First-principles data

ScSi on AlSb(110)
functional: r2SCAN with HSE06 band edges
remark: this method failed a lab check: a barrier's change between two contacts on one III–V crystal; this method failed a lab check: a barrier's change between two nitrides or other such compounds on Si or Ge
φBn: 0.77 eV
φBp: 0.80 eV